Q: What does HSE06 give for olivine magnesium orthogermanate?
A: The net moment is 0.00 μB per atom.